aluminum interstitial in amorphous La₂Hf₂O₇, charge +3, mean over cells' lowest sites
functional: r2SCAN meta-GGA
remark: this method missed its lab check; a learned potential made the glass
distance from Al to its nearest neighbor: 1.71 angstrom